Simulation summary

| compound | theory | remark | result |
|---|---|---|---|
| H grain boundary diffusion along the Σ9 (221)[1-10] symmetric tilt boundary in fcc Cu | RPBE | the same calculation in r2SCAN missed its lab check | [1-10] diffusion activation energy, migration plus any defect formation 0.15 eV; [11-4] diffusion activation energy, migration plus any defect formation 0.36 eV; activation energy in the easiest direction minus the bulk value -0.16 eV; Qgb − Qv + E_seg (minimum over directions, E_seg < 0 for segregation) -0.31 eV |
| Ti diffusion along the Σ9 (221)[1-10] symmetric tilt grain boundary in fcc Rh | r2SCAN | this method missed its lab check | [1-10] diffusion activation energy, migration plus any defect formation 2.28 eV; [11-4] diffusion activation energy, migration plus any defect formation 2.61 eV; activation energy in the easiest direction minus the bulk value -1.45 eV; Qgb − Qv + E_seg (minimum over directions, E_seg < 0 for segregation) -1.63 eV |
| Si diffusing along the (11-24)[1-100] STGB of hcp Ru | PBEsol | the same calculation in r2SCAN missed its lab check | [1-100] diffusion activation energy, migration plus any defect formation 2.69 eV; [22-4-3] diffusion activation energy, migration plus any defect formation 2.25 eV; activation energy in the easiest direction minus the bulk value -2.37 eV; Qgb − Qv + E_seg (minimum over directions, E_seg < 0 for segregation) -3.54 eV |
| diffusion of silver along the Σ3 (112)[1-10] symmetrical tilt grain boundary in body-centered cubic molybdenum | r2SCAN | this method missed its lab check | [1-10] diffusion activation energy, migration plus any defect formation 3.92 eV; [11-1] diffusion activation energy, migration plus any defect formation 3.75 eV; activation energy in the easiest direction minus the bulk value -0.21 eV; Qgb − Qv + E_seg (minimum over directions, E_seg < 0 for segregation) -0.60 eV |
| lattice diffusion of Pt in Ir | RPBE | the same calculation in r2SCAN missed its lab check | Qd, including any defect formation 3.91 eV |